Calculated properties

formula & space group & case & functional & ionisation energy [eV] \\
\hline
rhombohedral Ge2O3(0001) surface & R-3 & terminated by Ge over 3 O, from the bulk band edges & r2SCAN+rVV10 & 5.70 \\